Computed values

| formula | system | functional | remark | result |
|---|---|---|---|---|
| OH-terminated disordered RuO2 layer on Ru(0001) at 3.8 OH/nm², modelling native ruthenium oxide | reaction O-H* + Ru(tmm)(CO)3 → O-Ru(CO)3(tmm·H)* (Ru(tmm)(CO)3 = tricarbonyl(trimethylenemethane)ruthenium) at a full inhibitor layer of bis(dimethylamino)dimethylsilane (bound by SiMe2(NMe2)2 + H* → SiC4H12N* + C2H7N; 1.9 per nm²), 1.57 nm² cell | optB88-vdW//r2SCAN+rVV10 | not checked against measurements; its electronic state is in doubt; one patch of a glass that a learned potential made; other bonds change too | reaction energy (from the separated reactants to the adsorbed products) 0.57 eV |
| the reaction Ru(OH)* → Ru* + OH* on Ru(10-11) | - | optB88-vdW//rev-vdW-DF2 | this method puts whole depositions too far uphill | reaction energy (each species adsorbed separately) 0.19 eV |
| elementary step SiH2Br* + * → SiHBr* + H* on Mo(110) | - | optB88-vdW//rev-vdW-DF2 | not checked against measurements | reaction energy (each species adsorbed separately) -0.43 eV |
| the reaction HCHO* → CH2* + O* on Al/Sc-terminated Al3Sc(111) | - | rev-vdW-DF2 | not checked against measurements | reaction energy (each species adsorbed separately) -1.94 eV |